Calculated properties

Task: estimate the DFT-r2SCAN result for Y4AlGe4 in C2/m, no. 12.
Answer: E_form -0.9 eV per atom

Task: estimate the DFT-r2SCAN result for Ti3Te in P2_1/m, no. 11.
Answer: E_form -0.4 eV per atom